pristine wurtzite ZnO(10-10), reaction SiH2(NEt2)2 → SiH2(NEt2)* + NEt2* (dissociative adsorption), A = 1.34 nm² per surface cell | r2SCAN+rVV10 (remark: crowded by its periodic images; the saddle may be that of another motion) | ZPE contribution to the surface reaction barrier Ea, referenced to the adsorbed reactant: -0.07 eV | zero-point vibrational contribution to the energy of the activated complex, relative to the separated reactants: -0.06 eV